{"formula": "half-Heusler ZnLiAs", "sg": "F-43m", "xc": "r2SCAN", "ρ [g/cc]": 4.75, "energy relative to the most stable decomposition products [meV atom⁻¹]": -123, "cohesive energy Ec [eV/atom]": 2.60, "observed": "density 4.58 g/cm³ (zincblende)"}
{"formula": "TiVOs6B16", "sg": "R3m", "xc": "r2SCAN", "ρ [g/cc]": 10.93, "energy relative to the most stable decomposition products [meV atom⁻¹]": 68, "cohesive energy Ec [eV/atom]": 6.86, "DOS at EF [per eV per atom]": 0.27}